First-principles data

At the r2SCAN+rVV10 level, the etch step (*O)3SiF + CHF3(g) → (*O)2SiF2 + *OCHF2 (CHF3 breaking the Si-O back bond) on amorphous SiO2 slab carrying 4.1 F atoms per nm² of surface (at the Si that starts bonded to F at 1.56, O at 1.61, O at 1.62 and O at 1.64 Å, whose 1.64 Å bond breaks, 1.45 nm² cell) (remark: one patch of a glass that a learned potential made; one site of one small amorphous model; the surface is metastable, as it has a lower form) shows a change in the cell's outward dipole (at the transition state, from the surface before the step) of -0.35 e Å and a change in the cell's outward dipole (with the products adsorbed, from the surface before the step) of -0.11 e Å.

According to r2SCAN+rVV10, the reaction O-H* + TiCl4 → O-TiCl3* + HCl (first ligand exchange) on chlorinated α-Al2O3(0001), with 5.1 terminal Cl and 5.1 bridging OH per nm² (1.37 nm² cell) has a change in the cell's outward dipole (after the step, with any gaseous product gone, from the surface before the step) of 0.27 e Å.

According to r2SCAN+rVV10, the etch step (*Si)3SiCl + HF(g) → (*Si)2SiClF + *SiH (HF breaking the Si-Si back bond) on Si(111) with a single hydrogen atom chemisorbed on each first-layer silicon atom (1.15 nm² cell) (remark: other bonds change too) has a change in the cell's outward dipole (with the products adsorbed, from the surface before the step) of -0.08 e Å.

According to r2SCAN+rVV10, the etch step CF3I(g) → I and CF3, at the surface (CF3I breaking its C-I bond) on single-layer MoS2 with 1 of every 16 top-layer S atoms removed (1.40 nm² cell) has a change in the cell's outward dipole (with the products adsorbed, from the surface before the step) of -0.25 e Å.

At the r2SCAN+rVV10 level, the etch step (*Ge)3GeH + CF3(g) → (*Ge)3Ge• + CHF3(g) (CF3• taking H) on Ge(111) with a single hydrogen atom chemisorbed on each first-layer germanium atom (1.25 nm² cell) shows a change in the cell's outward dipole (after the step, with any gaseous product gone, from the surface before the step) of -0.03 e Å.

At the r2SCAN+rVV10 level, the reaction AlMe2(OiPr) → AlMe(OiPr)* + Me* (dissociative adsorption) on bare anatase TiO2(101) (1.16 nm² cell) shows a change in the cell's outward dipole (with the products adsorbed, from the surface before the step) of 0.28 e Å.